Computed values

ωB97M-V with measured sublimation enthalpies predicts that the reaction 4 Zn(C2H5)2(g) + MoBr4(g) → Mo(s) + 4 Zn(C2H5)Br(g) + 4 C2H4(g) + 2 H2(g) (remark: this method missed its lab check) has a ΔH_rxn(298 K) of -1.89 eV. ωB97M(2) with measured sublimation enthalpies gives the reaction Rh(acac)(CO)2(g) + 6 H2O(g) → Rh(s) + 3 CO2(g) + 4 CO(g) + 19/2 H2(g) (acac: acetylacetonate) (remark: the same calculation in ωB97M-V missed its lab check) a ΔH_rxn(298 K) of 5.11 eV. ωB97M-V with measured sublimation enthalpies gives the reaction Ru(PhEt)(chd)(g) + 11 O2(g) → Ru(s) + C6H6(g) + 8 CO2(g) + 6 H2O(g) (PhEt: ethylbenzene, chd: 1,3-cyclohexadiene) (remark: this method missed its lab check) a ΔH_rxn(298 K) of -48.20 eV. ωB97M-V with measured sublimation enthalpies and rev-vdW-DF2's formation energy of the solid predicts that the reaction Ni(iPr-dad)2(g) + Al(CH3CH(CH2)CH3)3(g) → NiAl(s) + 8 CH3CCH(g) + 4 HCN(g) + 23/2 H2(g) (iPr-dad: 1,4-diisopropyl-1,4-diazabutadiene) (remark: this method missed its lab check) has a ΔH_rxn(298 K) of 22.83 eV. ωB97M-V with measured sublimation enthalpies and rev-vdW-DF2's formation energy of the solid predicts that the reaction Ru(acac)3(g) + Al(CH3)3(g) → RuAl(s) + Hacac(g) + 3/2 CH3CCC(CH3)O(g) + CH3CHO(g) + 3/2 CO(g) + 1/2 H2(g) + 2 CH4(g) (Hacac: acetylacetone (enol), acac: acetylacetonate) (remark: this method missed its lab check) has a ΔH_rxn(298 K) of 1.89 eV. ωB97M(2) with measured sublimation enthalpies predicts that the reaction of IrH(PF3)4(g) with 1/8 (CH3)3CNH2(g) to give Ir(s), 4 PF3(g), 1/2 CH4(g) and 1/8 NH3(g) (remark: the same calculation in ωB97M-V missed its lab check) has a ΔH_rxn(298 K) of 2.78 eV. ωB97M-V with measured sublimation enthalpies and rev-vdW-DF2's formation energy of the solid predicts that the reaction Ti(N(CH3)2)3Cp(g) + 2 SiH4(g) → TiSi2(s) + 3 CH3NCH2(g) + 5/2 C2H4(g) + 3 H2(g) (remark: this method missed its lab check) has a ΔH_rxn(298 K) of 2.76 eV. ωB97M(2) with measured sublimation enthalpies and rev-vdW-DF2's formation energy of the solid gives the reaction 2 Ni(acac)2(g) + SiHCl3(g) + 3 H2(g) → Ni2Si(s) + 4 CH3C(O)CHCCH2(g) + 3 HCl(g) + 4 H2O(g) (acac: acetylacetonate) (remark: the same calculation in ωB97M-V missed its lab check) a ΔH_rxn(298 K) of 7.93 eV.